Simulation summary

formula & space group & theory & result \\
\hline
CeInRh & P-62m, no. 189 & PBEsol & mass per unit volume 9.37 g/cc; Fermi-level density of states 1.49 per eV per atom \\
cubic SrVO3 & Pm-3m & r²SCAN & mass per unit volume 5.47 g/cc; formation energy with respect to competing phases -16 meV per atom; cohesive energy of the solid 6.04 eV per atom; Fermi-level density of states 0.27 per eV per atom \\
AlInS3 & Cmc2_1, no. 36 & r2SCAN+rVV10 & mass per unit volume 3.55 g/cc; formation energy with respect to competing phases 3 meV per atom; cohesive energy of the solid 4.14 eV per atom \\
CaLiMgN3Si & C2/m, no. 12 & r²SCAN & mass per unit volume 2.90 g/cc; formation energy with respect to competing phases 3 meV per atom; cohesive energy of the solid 4.69 eV per atom \\
ZrFe2Si2 & I4/mmm & PBE & mass per unit volume 6.23 g/cc; formation energy with respect to competing phases 8 meV per atom; cohesive energy of the solid 5.69 eV per atom; Fermi-level density of states 0.72 per eV per atom \\
HgK2Te2 & C2/m, no. 12 & r2SCAN+rVV10 & mass per unit volume 4.33 g/cc; cohesive energy of the solid 2.36 eV per atom \\
AlAuLu & Pnma, no. 62 & r²SCAN & mass per unit volume 11.20 g/cc; formation energy with respect to competing phases -76 meV per atom; cohesive energy of the solid 4.62 eV per atom; Fermi-level density of states 0.46 per eV per atom \\
ScAl3C3 & P63/mmc & r2SCAN+rVV10 & mass per unit volume 3.33 g/cc; cohesive energy of the solid 6.02 eV per atom \\